DFT results

## BaPbO2 in Pmc21
WC results
remark: doubtful: it includes the strain energy of another functional's geometry
energy of mixing ΔE_mix (reference states: PbO and BaO, both in space group Pbcm): -48.88 meV atom⁻¹

## Pb3BaO4 in Pm
r2SCAN+D3(BJ) results
remark: doubtful: the cell and its end members may not have kept one structure
energy of mixing ΔE_mix (reference states: PbO and BaO, both in space group Pbcm): -36.57 meV atom⁻¹